Computed values

C₃₈H₂₂ [P2₁/c, monoclinic] (P = 2 GPa) was studied in rVV10 (remark: doubtful: the cell isn't fully relaxed), where its electron band mass equals 2.61 m_0.

Within HSE06, Au₂Na₂S₅Se [C2, monoclinic] is found to have a formation energy per atom of -0.39 eV/atom.